Simulation summary

Task: estimate the SCAN+rVV10 result for orthorhombic SnSi₅ (space group No. 44).
Answer: m_h* (harmonic average over directions) 0.204 mₑ

Task: estimate the DFT (PBEsol) result for orthorhombic Al₃In₂As₅ (space group No. 44).
Answer: m_h* (harmonic average over directions) 0.151 mₑ, Hill-averaged shear modulus G_H 33.87 GPa, isotropic Young's modulus in the Voigt–Reuss–Hill (VRH) scheme 86.61 GPa, Hill-averaged Poisson ratio 0.279 and estimated Vickers hardness (empirical correlation) 5.114 GPa